Computed values

[HSE06@PBE] rhombohedral zinc silicon nitride (R3m, No. 160), (11-20)-oriented surface, slab thickness = 9.2 Å: calculated band gap = 2.46 eV
[DFT (PBEsol)] tetragonal magnesium rhodium oxide MgRh2O4 (I41/amd, No. 141), Cr substitutional on Rh (CrRh), sublattice concentration 1/8: substitution energy = -3.28 eV
[DFT (r2SCAN)] tetragonal Cr2Nb2CN (P4mm, No. 99): volume = 11.3 Å³/atom
[DFT (PBEsol)] trigonal indium gallium phosphide In2GaP3 (P3m1, No. 156): lattice constant a = 4.053 Å, lattice constant c = 9.958 Å
[vdW-DF] monoclinic molybdenum tin sulfide MoSn2S6 (C2/m, No. 12), 2D sheet, number of layers: 2 (remark: doubtful: the cells may differ in a second way, such as a distortion that only some of them made, so their differences needn't come from the stated change): work function = 5.91 eV
[DFT (PBEsol)] hexagonal ordered W0.8Mo0.2N (P-6m2, No. 187), O substitutional on N (ON) (site 1 of 3), sublattice concentration 1/20: density of states within about 0.4 eV of the Fermi level = 0.519 states/eV per atom
[DFT (PBE)] M-yttrium orthotantalate (C2/c, No. 15), (010)-oriented surface, slab thickness = 16.6 Å: electron affinity = 3.49 eV
[DFT (PBE)] orthorhombic SnSi2Ge3 (Imm2, No. 44), (010)-oriented surface, H-terminated 12.3 Å slab: electron affinity = 3.63 eV
[DFT (LDA)] gamma-titanium monoaluminide (P4/mmm, No. 123), (101)-oriented surface, slab thickness = 11.5 Å: work function = 4.49 eV
[DFT (PBEsol)] L12 NbZn3 (Pm-3m), (111) surface, 9.1 Å film (remark: doubtful: it includes the strain energy of another functional's geometry): surface energy = 2.07 J/m2
[hybrid DFT (HSE06)] Mo4SeS5Te2, sheet (remark: doubtful): ionization energy = 5.91 eV
[DFT (PBEsol)] rhombohedral Mg2CaP2O8 (R3m, No. 160): mean electron mass = 0.44 m_e